{"compound": "HfF4 on am-Al2O3 with a surface OH concentration of 7.2×10¹⁴ cm⁻²", "system": "molecular adsorption, coverage 0.90 nm⁻²", "method": "r2SCAN+rVV10", "remark": "one small patch, and a learned potential made the glass; the surface is metastable, as it has a lower form; a bond of the surface opens", "E_def(surface) [eV]": 1.29, "E(adsorbate in adsorbed geometry) − E(relaxed free adsorbate) [eV]": 2.28, "interaction energy of the strained adsorbate and surface in the distortion/interaction analysis [eV]": -6.54, "ΔEc,nl on adsorption (nonlocal dispersion term) [eV]": -0.37, "change in zero-point energy upon adsorption [eV]": 0.04, "highest-frequency harmonic mode of the adsorbate [cm-1]": 643}
{"compound": "N2O adsorbed on amorphous InGaZnO4 with 6.9 OH per nm²", "system": "coverage 0.86 per nm², intact", "method": "r2SCAN+rVV10", "remark": "one small patch, and a learned potential made the glass; the surface is metastable, as it has a lower form", "E_def(surface) [eV]": 0.03, "E(adsorbate in adsorbed geometry) − E(relaxed free adsorbate) [eV]": 0.00, "interaction energy of the strained adsorbate and surface in the distortion/interaction analysis [eV]": -0.46, "ΔEc,nl on adsorption (nonlocal dispersion term) [eV]": -0.17, "change in zero-point energy upon adsorption [eV]": 0.03, "highest-frequency harmonic mode of the adsorbate [cm-1]": 2359}
{"compound": "CF3 on an otherwise clean Cu(111) surface", "system": "molecular adsorption, coverage 1.14 nm⁻²", "method": "r2SCAN+rVV10", "E_def(surface) [eV]": 0.03, "E(adsorbate in adsorbed geometry) − E(relaxed free adsorbate) [eV]": 0.38, "interaction energy of the strained adsorbate and surface in the distortion/interaction analysis [eV]": -2.07, "ΔEc,nl on adsorption (nonlocal dispersion term) [eV]": -0.23, "change in zero-point energy upon adsorption [eV]": 0.00, "highest-frequency harmonic mode of the adsorbate [cm-1]": 1027}
{"compound": "PH3/a-SiO2 (4.1 F nm⁻²)", "system": "molecular adsorption, coverage 0.69 nm⁻²", "method": "r2SCAN+rVV10", "remark": "one small patch, and a learned potential made the glass; the surface is metastable, as it has a lower form", "E_def(surface) [eV]": 0.00, "E(adsorbate in adsorbed geometry) − E(relaxed free adsorbate) [eV]": 0.00, "interaction energy of the strained adsorbate and surface in the distortion/interaction analysis [eV]": -0.28, "ΔEc,nl on adsorption (nonlocal dispersion term) [eV]": -0.19, "change in zero-point energy upon adsorption [eV]": 0.05, "highest-frequency harmonic mode of the adsorbate [cm-1]": 2418}
{"compound": "Sn(NMe2)4 adsorbed on Si(100)-(2×1), with one OH and one H on each dimer, and every OH on the same side of the row", "system": "molecular adsorption, coverage 0.85 nm⁻²", "method": "r2SCAN+rVV10", "remark": "at best metastable, as a reacted form is lower in r2SCAN+rVV10", "E_def(surface) [eV]": 0.39, "E(adsorbate in adsorbed geometry) − E(relaxed free adsorbate) [eV]": 0.22, "interaction energy of the strained adsorbate and surface in the distortion/interaction analysis [eV]": -1.77, "ΔEc,nl on adsorption (nonlocal dispersion term) [eV]": -0.59}
{"compound": "RuCp2 adsorbed on bare Si0.5Ge0.5(100), with buckled dimers (p(2×2))", "system": "coverage 0.82 per nm², intact", "method": "r2SCAN+rVV10", "remark": "partly dissociated, with a bond stretched by over 18%; one random arrangement of the alloy", "E_def(surface) [eV]": 0.65, "E(adsorbate in adsorbed geometry) − E(relaxed free adsorbate) [eV]": 4.32, "interaction energy of the strained adsorbate and surface in the distortion/interaction analysis [eV]": -6.72, "ΔEc,nl on adsorption (nonlocal dispersion term) [eV]": -0.59}
{"compound": "C2H4 on Mo(110) precovered with 0.5 ML O in threefold hollow sites, (2×1) cell", "system": "molecular adsorption, coverage 0.89 nm⁻²", "method": "r2SCAN+rVV10", "remark": "a bond of the surface opens", "E_def(surface) [eV]": 0.40, "E(adsorbate in adsorbed geometry) − E(relaxed free adsorbate) [eV]": 1.89, "interaction energy of the strained adsorbate and surface in the distortion/interaction analysis [eV]": -3.67, "ΔEc,nl on adsorption (nonlocal dispersion term) [eV]": -0.34, "change in zero-point energy upon adsorption [eV]": 0.02, "highest-frequency harmonic mode of the adsorbate [cm-1]": 3103}
{"compound": "C2H6 on the monoclinic HfO2(-111) facet, hydroxylated with 2.3 terminal and 2.3 bridging OH per nm² and carrying 2.3 H2O per nm²", "system": "molecular adsorption, coverage 0.76 nm⁻²", "method": "r2SCAN+rVV10", "E_def(surface) [eV]": 0.02, "E(adsorbate in adsorbed geometry) − E(relaxed free adsorbate) [eV]": 0.01, "interaction energy of the strained adsorbate and surface in the distortion/interaction analysis [eV]": -0.42, "ΔEc,nl on adsorption (nonlocal dispersion term) [eV]": -0.23}